{"compound": "LiPaO3", "space_group": "Cmcm", "method": "r²SCAN+rVV10", "volume [A^3/atom]": 11.3}
{"compound": "YInF6", "space_group": "Amm2", "method": "r²SCAN+rVV10", "crystallographic density D_x [g/cc]": 5.87, "atomisation energy per atom [eV per atom]": 5.18}